Computed values

PBEsol predicts that RP-phase Sr₃Ti₂O₇ with 2 Ba_Sr per 2 f.u. (lowest arrangement found, stress-free, space group I4/mmm) (remark: not checked against measurements) has a lowest zone-centre optical mode frequency (24-atom cell, LO–TO splitting neglected) of 71 1/cm and a highest long-wavelength optical phonon frequency (24-atom cell, no longitudinal-transverse splitting) of 769 1/cm.
CCSD(T)//ωB97X-D3(BJ) predicts that the reaction RuBr(g) + e⁻ → Ru⁺(g) + Br⁻(g) + e⁻ (remark: not checked against measurements; an atom's spin-orbit lowering may be too small) has a 0 K thermochemical limit for the reaction of 7.13 eV.
r²SCAN+rVV10 gives Re_Hf in free-standing monolayer 1T-HfS₂ (remark: not checked against measurements) a formation energy when neutral (from hcp Re and hcp Hf) of 4.88 eV.
HSE06 on r²SCAN geometries predicts that an O atom (bonded to 2 Ga and 2 Zn; 2.74 Å from the defect) at interstitial H (charge -1; as a hydroxyl; nearest metals Ga at 2.4 Å, Ga at 2.5 Å, Zn at 2.5 Å, Ga at 2.7 Å and Ga at 2.9 Å) in amorphous Ga-Zn oxide (Ga:Zn = 1:1) (remark: such values missed their lab check; a learned potential made the glass; metals trap two of the electrons, and in HSE06 such forms are almost never as stable as charge +1; includes a lasting rearrangement of the glass) has a nuclear quadrupole coupling constant C_Q of ¹⁷O of -3.06 MHz.
r2SCAN predicts that an ordered alloy formed by replacing 1 out of every 8 Al atoms with C in AlN (aluminum nitride) (P6₃mc) (wurtzite structure, neutral Al7CN8 cell of symmetry P3m1, in shear on (10-10) along [-12-10], other stresses relaxed) (remark: run without spin, though a magnetic state lies lower at the highest stress) has a length of the most stretched Al–N bond at 17.5% shear strain of 2.146 angstrom, a length of the most stretched Al–N bond at 19.2% shear strain of 2.219 angstrom, a length of the most stretched Al–N bond at 21% shear strain of 2.324 angstrom, a length of the most stretched Al–N bond at 22.8% shear strain of 2.431 angstrom and a length of the most stretched Al–N bond at 24.5% shear strain of 2.546 angstrom.
PBE0-D3(BJ)/SMD//B3LYP-D4 predicts that Si nitride Si-N bond cleavage by F⁻ (Si(NHSiH₃)₂(NH₂)-NHSiH₃ cluster, water as solvent) (3 further explicit waters, etchant at 1 mol/L, associative path) (remark: this method missed its lab check) has a product-complex free energy at 25 °C, referenced to the free reactants of 8.5 kJ/mol.
LC-ωPBE-D3(BJ)/SMD//B3LYP-D4 predicts that the NH₃-aided aqueous reaction of water with the HfO₂ model cluster Hf(OH)₃-OHf(OH)₃ that breaks the Hf–O bond (3 further explicit waters, etchant at 1 mol/L, hydrolysis) (remark: this method missed its lab check; the change with temperature is unreliable; the metal has fewer neighbors than in many solids, so may react far more easily than its film; the metal may hold too few waters; ωB97M-V's barriers on metals are below measured ones; forms with a further bridge, which can be much lower, were left out) has a log10 k (Eyring, per bond, k in s⁻¹, 80 °C, 1 M etchant) of 4.1.
transition-state theory on ωB97M-V//r²SCAN+rVV10 predicts that the reaction HfCl4 → HfCl3* + Cl* at a full inhibitor layer of butylphosphonic acid (bound by BuPO3H2 + OH* → PC4H10O3* + H2O; 3.3 per nm²), less one molecule per cell, on amorphous HfO₂ with 6.7×10¹⁴ OH/cm² (1.19 nm² cell, gas at 10 Pa) (remark: not checked against measurements; an unconfirmed saddle; one patch of a glass that a learned potential made; with estimated vibrations) has a lg(k/s⁻¹) for the reaction starting from the adsorbed state, 250 °C of 9.4.
LAK on r²SCAN geometries gives an O atom (bonded to 3 In and 1 Ga; 2.54 Å from the defect) at an O vacancy holding one H (charge +1; as H on metal; the missing O was bonded to 2 In and 1 Ga; nearest metals In at 2.0 Å, In at 2.2 Å, Ga at 2.9 Å, In at 3.3 Å and In at 3.9 Å) in amorphous In-Ga-Zn oxide (In:Ga:Zn = 4:1:1) (remark: such values missed their lab check; a learned potential made the glass; includes a lasting rearrangement of the glass) a nuclear quadrupole coupling constant C_Q of ¹⁷O of 2.07 MHz.
ωB97M-V//ωB97X-D3(BJ) predicts that the gas-phase dissociation Ta(NEtMe)2⁺ (rearranged) → Ta(NEtMe) + NEtMe⁺ (rearranged) (remark: not checked against measurements; a ground state's spin is unsure) has a dissociation energy D_0 of 3.54 eV.
PBE0-D3(BJ)/SMD//B3LYP-D4 predicts that the aqueous reaction H2O + H8O6Si4 (SMILES O[Si]1(O)O[SiH2]O[SiH2]O[SiH2]O1) → Si(OH)3(OSiH2OSiH2OSiH2OH) (undissociated molecules at 1 mol/L in pure water, no explicit solvent) (remark: checked against only a few measurements) has a ΔG_rxn at 25 °C of 26.9 kJ/mol.
r²SCAN molecular dynamics predicts that one impact of a neutral 25 eV He atom on clean W(100) (incident along the normal, on a line that passes 0.35 Å from W 1.5 Å below the top and 1.87 Å from W 3.1 Å below the top, slab at 0 K) (remark: not checked against measurements; one trajectory, not a mean) has a N_broken (slab bonds, final) of 0.00.
RPBE + harmonic transition-state theory on rescaled r²SCAN geometries and vibrations gives C migration by the interstitial mechanism in PtAl2 (Fm-3m) (remark: not checked against measurements; a lower, broken-up form of the interstitial isn't counted) a common logarithm of the diffusion constant in m² s⁻¹ at 100 °C of -18.5, a common logarithm of the diffusion constant in m² s⁻¹ at 400 °C of -13.1, a common logarithm of the diffusion constant in m² s⁻¹ at 800 °C of -10.6, a diffusion activation energy Q (from the slope of the Arrhenius plot at 400 °C) of 0.91 eV and a log10 of the diffusion pre-exponential factor D_0 (m²/s) at 400 °C of -6.3.
r²SCAN+rVV10 gives atomic F adsorbed on α-cristobalite SiO2(101) with 4.9 Si-CH3 per nm² (coverage 0.61 per nm²) (remark: at best metastable, as a reacted form is lower in r2SCAN+rVV10; a bond of the surface opens) a closest bonding distance of adsorbate F to surface Si of 1.60 angstrom.
scalar-relativistic LDA predicts that a pair of neutral Ar and Mn atoms in vacuum (lowest electronic state found, relative to the separate atoms) (remark: not checked against measurements) has an interatomic potential energy U(r) at r = 0.5 Å of 884.1 eV, an interatomic potential energy U(r) at r = 0.6 Å of 515.7 eV, an interatomic potential energy U(r) at r = 0.7 Å of 293.9 eV, an interatomic potential energy U(r) at r = 0.8 Å of 169.5 eV, an interatomic potential energy U(r) at r = 0.9 Å of 104.7 eV and an interatomic potential energy U(r) at r = 1 Å of 69.37 eV.
HSE06 gives the F_O defect in a-In-Zn-O (In/Zn = 2/1) (remark: a learned potential made the glass; not checked against measurements; the sites that gave a value needn't be typical) an intersite standard deviation of the energy change on filling the oxygen vacancy (per ½F₂ consumed, vacant site charge 0, filled site charge +1, ε_F at the CBM) of 0.59 eV.